Si-Si bond cleavage in Si(OH)3-SiH3 (a cluster model of silicon) by NH3 in aqueous solution, 1 M etchant, 3 more waters treated explicitly, associative channel, distinct from the lowest-lying path found / PBE0-D3(BJ)/SMD//B3LYP-D4 (remark: this method missed its lab check) / Gibbs energy barrier at 25 °C (largest rise from the reactants or any minimum reached first) 97.4 kJ/mol
ethylenediamine-assisted Si–O hydrolysis step in the aqueous etching of SiO2 (modeled by the Si(OH)2F-OSi(OH)3 cluster), 1 M etchant, 3 more waters treated explicitly, associative channel, distinct from the lowest-lying path found / ωB97M-V/SMD//B3LYP-D4 (remark: this method missed its lab check) / Gibbs energy barrier at 25 °C (largest rise from the reactants or any minimum reached first) 37.4 kJ/mol